DFT results

With LAK on r2SCAN geometries, we obtain for a Zn atom (bonded to 4 O; 3.11 Å from the defect) at interstitial H (charge +1; as a hydroxyl; nearest metals Zn at 2.2 Å, In at 2.5 Å, In at 2.7 Å, Zn at 2.8 Å and Zn at 2.9 Å) in amorphous In-Zn-O with In:Zn = 1:2 (remark: such values missed their lab check; a learned potential made the glass) a ⁶⁷Zn quadrupole coupling constant (C_Q) of -7.5 MHz.
Calculations on a Zn atom (bonded to 5 O at 1.96 to 2.32 Å) in non-crystalline In–Ga–Zn oxide with [In]:[Ga]:[Zn] = 2:1:1 (pristine, quenched model 8) with HSE06 on r2SCAN geometries (remark: such values missed their lab check; a learned potential made the glass) yield a ⁶⁷Zn quadrupole coupling constant (C_Q) of 29.9 MHz.